Computed values

We ran PBEsol on arsenopyrite-type RhP2 (P21/c) and found that its median of the optical transition energies is 3.197 eV.

We ran PBEsol on Co<sub>2</sub>AgAl (11-20) (#156) (5.4 Å thin film) and found that its electronic density of states near the Fermi level (within about 0.2 eV) is 0.831 states/eV per atom, its DOS spin polarization near E<sub>F</sub> is -41.34 % and its largest atomic spin magnetic moment is 1.845 μ_B.